DFT results

Within DFT-HSE06, Mg_Hg^0 (site 1 of 2) in Mg3Hg2ZnTe6 [P3m1, no. 156] (36 atoms/cell) is found to have a theoretical widest gap near the Fermi level of 1.263 eV and a theoretical gap between filled and empty levels of 1.263 eV.
A (11-20) film of CaCu2Al (approximately 10 Å thick, with Si on the outermost Al sites) was studied in HSEsol, where its density of states within about 0.2 eV of the Fermi level equals 0.309 states/eV per atom.